Simulation summary

Formula	Space group	System	Functional	Bulk modulus [GPa]	observed
Mn2Al3Si	C2	-	GGA-PBE	150	-
monoclinic Ba$_{2}$CdB$_{2}$O$_{6}$	C2/m	-	r²SCAN	88	-
hexagonal Ti$_{2}$CSe	P6$_{3}$/mmc	-	r²SCAN	172	-
NiBeB	Cmcm	-	r²SCAN	201	-
orthorhombic dinickel silicide	-	-	r²SCAN	215	bulk modulus = 147 GPa (Pbnm, third-order Birch-Murnaghan fit to 75 GPa, X-ray diffraction)
Ba2PtOsN2	P-3m1	-	r2SCAN+rVV10	70	-
cubic Sc-Mg-Pd compound ScMgPd$_{2}$	Fm-3m	-	r²SCAN	112	-
cubic LiNi$_{3}$O$_{4}$ (lithium nickel oxide)	Pm-3m	-	r²SCAN	207	-
cubic Sm-Ru compound SmRu$_{7}$	Fm-3m	-	GGA-PBE	230	-
trigonal LaHf$_{2}$N$_{3}$ (lanthanum hafnium nitride)	P-3m1	no spin	r²SCAN	203	-
tetragonal FeNiBeSi (iron nickel beryllium silicide)	P4/nmm	-	GGA-PBE	213	-
YZr5Pb2Se	Amm2	-	r²SCAN	103	-
tetragonal dicalcium manganate (Ca$_{2}$MnO$_{4}$)	I4/mmm	-	r2SCAN+U	159	-
monoclinic Ag$_{5}$Au$_{3}$Hg$_{4}$P$_{8}$ (silver gold mercury phosphide)	P2/m	-	r2SCAN+rVV10	73	-
tetragonal Au-Zn compound Au$_{4}$Zn	I4/m	-	GGA-PBE	131	-
orthorhombic Y$_{2}$NiSi$_{3}$ (yttrium nickel silicide)	C222$_{1}$	-	r²SCAN	113	-